Q: What does r2SCAN shifted to the HSE06 gap give for monoclinic sodium orthothioborate (C2/c, monoclinic)?
A: The onset of direct absorption at 1 per μm is 4.17 eV, the computed onset above band gap is 0.54 eV, the onset of direct absorption at 10 per μm is 4.63 eV, the direct absorption at 589 nm is 0.00 per μm and the efficiency of an ideal solar cell 0.5 μm thick by direct absorption is 0.1 %.